Calculated properties

HSE06 run on UO3 in P212121, Se substituting for O (site 1 of 3), 1 in 24 finished: calculated widest gap near the Fermi level = 2.198 eV, calculated gap between filled and empty levels = 2.198 eV; vs measured: undoped UO3 (phase not stated): band gap = 2.3 eV
HSE03 run on KVS2O8 in C2/m (remark: doubtful) finished: calculated widest gap near the Fermi level = 2.514 eV
GW (G₀W₀@r2SCAN) run on In2Ga2Al3N7 in R3m, neutral In vacancy (site 1 of 2), 42-atom cell finished: calculated widest gap near the Fermi level = 0.738 eV, calculated gap between filled and empty levels = 0.738 eV
HSE06 run on Ca2Bi2O7 in Imma finished: calculated widest gap near the Fermi level = 2.033 eV, calculated gap between filled and empty levels = 2.033 eV